Computed values

formula, space group, case, functional, remark, formation enthalpy [eV]
YPd₇, "Fm-3m, #225", "neutral palladium vacancy defect (Vac_Pd) (next to 10 Pd and 2 Y), Pd-rich environment, 32 atoms per supercell", optPBE-vdW, doubtful: it includes the strain energy of another functional's geometry, 1.0
NbW₃S₅Se₃, "P3m1, #156", "neutral niobium-on-tungsten antisite defect (Nb_W) (site 3 of 3), 36-atom host supercell, chemical potentials taken from the elemental phases", rev-vdW-DF2, -, -0.8
In2Ga5As6Sb, Imm2, "neutral As vacancy (site 6 of 6), 28-atom cell, from the pure elements", HSE06, doubtful: it includes the strain energy of another functional's geometry, 3.1
Cd5HgSeTe5, P3m1, "neutral Te interstitial, 36-atom cell, from the pure elements", PBEsol, -, 1.2
AuAg₂In, "P-3m1, #164", "neutral indium-on-gold antisite defect (In_Au), 36-atom host supercell, chemical potentials taken from the elemental phases", HSE06, doubtful: it includes the strain energy of another functional's geometry, -0.2
Nb₂Mo₄IrAl, "Pm, #6", "neutral iridium-on-niobium antisite defect (Ir_Nb) (site 1 of 2), 32-atom host supercell, chemical potentials taken from the elemental phases", mBEEF, doubtful: it includes the strain energy of another functional's geometry, -0.1
IrPTe, "P2₁3, #198", "neutral phosphorus-on-iridium antisite defect (P_Ir), 24-atom host supercell, chemical potentials taken from the elemental phases", r2SCAN, -, 3.6
Mg₂Ni₃Si, "R-3m, #166", "neutral nitrogen interstitial (Nᵢ), 24-atom host supercell, chemical potentials taken from the elemental phases", HSE06, doubtful: it includes the strain energy of another functional's geometry, 1.4
HfTi₃C₂Si₂, "Pm, #6", "neutral silicon vacancy defect (Vac_Si) (10-fold site), 32-atom host supercell, chemical potentials taken from the elemental phases", HSE06, doubtful: it includes the strain energy of another functional's geometry, 1.0
NiGaAlO₄, "Imma, #74", "neutral gallium-on-nickel antisite defect (Ga_Ni), 28-atom host supercell, chemical potentials taken from the elemental phases", r2SCAN+rVV10, not the ground state, 0.4
Ni7Sn8, P2/m, "neutral Ni vacancy (site 1 of 5), 30-atom cell, Ni-rich", HSE06, doubtful: it includes the strain energy of another functional's geometry, 0.6
Sc₆Ge₂PS₃, "C2/m, #12", "neutral germanium vacancy defect (Vac_Ge), 36-atom host supercell, chemical potentials taken from the elemental phases", PBEsol, -, 1.8
ScCu₈Sn₃, "P3m1, #156", "neutral hydrogen interstitial (Hᵢ), 36-atom host supercell, chemical potentials taken from the elemental phases", r2SCAN, -, 0.1
CuMn₄GaSe₈, "I-4m2, #119", "neutral gallium-on-manganese antisite defect (Ga_Mn), 28-atom host supercell, chemical potentials taken from the elemental phases", PBEsol, -, -0.2
SrCaZn₂As₃, "P-1, #2", "neutral zinc-on-arsenic antisite defect (Zn_As) (7-fold site), 28-atom host supercell, chemical potentials taken from the elemental phases", PBEsol, -, 2.3
TiFe₄In, "F-43m, #216", "neutral titanium-on-indium antisite defect (Ti_In), 24-atom host supercell, chemical potentials taken from the elemental phases", r2SCAN, doubtful, -0.9
WTlOBr4, C2/m, "neutral O vacancy, 28-atom cell, from the pure elements", r2SCAN+rVV10, doubtful, 5.7
Cd₂Hg₃Se₂Te₃, "Cm, #8", "neutral tellurium vacancy defect (Vac_Te) (next to 4 Cd), 30-atom host supercell, chemical potentials taken from the elemental phases", LDA, doubtful: it includes the strain energy of another functional's geometry, 3.1
Sc₆CoAg₂, "Amm2, #38", "neutral scandium vacancy defect (Vac_Sc) (site 4 of 4), 27-atom host supercell, chemical potentials taken from the elemental phases", HSE06, doubtful: it includes the strain energy of another functional's geometry, 1.7
Y₂RuPt₃Ga₄, "P-4m2, #115", "neutral yttrium self-interstitial (Yᵢ), 30-atom host supercell, chemical potentials taken from the elemental phases", optB88-vdW, doubtful: it includes the strain energy of another functional's geometry, 3.0
SrMg₆Ga₂, "P4/mmm, #123", "neutral strontium vacancy defect (Vac_Sr), 36-atom host supercell, chemical potentials taken from the elemental phases", r2SCAN, -, 3.3
ZrSnS₄, -, "neutral zirconium vacancy defect (Vac_Zr) in a sheet, 36-atom host supercell, chemical potentials taken from the elemental phases", LDA, doubtful: it includes the strain energy of another functional's geometry, 6.6
Zn₃GaAlN₄, "Cc, #9", "neutral nitrogen vacancy defect (Vac_N) (site 1 of 4), 36-atom host supercell, chemical potentials taken from the elemental phases", HSE06, doubtful: it includes the strain energy of another functional's geometry, 2.6
InSn₃Te₄, "P4/mmm, #123", "neutral indium vacancy defect (Vac_In), 32-atom host supercell, chemical potentials taken from the elemental phases", MACE-MPA-0 (machine-learned potential), -, 0.5